compound	case	functional	mean length of the bonds involved in the stretch [angstrom]
low-cristobalite SiO2(101) (single-silanol coverage: 4.9 nm⁻²)	band of the O-H stretch of weakly hydrogen-bonded OH bonded to Si (the higher in wavenumber of 2 such; one mode per cell) at the reacting site before the step O-SiMe3* + Sn(NMe2)4 → O-Sn(NMe2)3* + SiMe3(NMe2) (earlier: SiMe3(NMe2) binds at O-H and loses NMe2 as HNMe2), 1.6 nm² per periodic cell	GGA-PBEsol	0.978